Computed values

Within r²SCAN, ZnS in No. 156 (remark: signs depend on the cell's orientation) is found to have a piezo constant e15 of -0.08 C m⁻², a piezo constant e22 of -0.08 C m⁻², a piezo constant e31 of -0.09 C m⁻² and a piezo constant e33 of 0.16 C m⁻².

Within r2SCAN+U and HSE06, Bi12FeO20 in I222 (remark: signs depend on the cell's orientation) is found to have a piezo constant e14 of -1.62 C m⁻², a piezo constant e25 of -1.24 C m⁻² and a piezo constant e36 of -1.19 C m⁻².